First-principles data

1. RbTlIn2Se4 (P4/nbm), temperature: 600, bands: hse06, carriers: electrons, doping: 19: AMSET without the carriers' screening of phonons (r²SCAN's bands fitted to HSE06's, with spin-orbit coupling) n-type Seebeck coefficient S (10¹⁹ cm⁻³, 600 K, AMSET) -281 μV K⁻¹, AMSET-calculated power factor (PF) at 600 K, maximised over electron concentration 3.5 μW/(cm K²), maximum n-type power factor along the best axis at 600 K (AMSET) 4.5 μW/(cm K²), ratio of the maximum n-type power factor along the best axis to the worst-axis power factor at the same carrier concentration (AMSET, 600 K) 1.5, maximum n-type thermoelectric figure of merit at 600 K for an assumed κL 0.18
2. CsInSb₄ (No. 5), temperature: 600, bands: hse06, carriers: electrons, doping: 19: AMSET without the carriers' screening of phonons (r²SCAN's bands fitted to HSE06's, with spin-orbit coupling) n-type Seebeck coefficient S (10¹⁹ cm⁻³, 600 K, AMSET) -432 μV K⁻¹, AMSET-calculated power factor (PF) at 600 K, maximised over electron concentration 31.5 μW/(cm K²), maximum n-type power factor along the best axis at 600 K (AMSET) 39.8 μW/(cm K²), ratio of the maximum n-type power factor along the best axis to the worst-axis power factor at the same carrier concentration (AMSET, 600 K) 1.5, maximum n-type thermoelectric figure of merit at 600 K for an assumed κL 1.11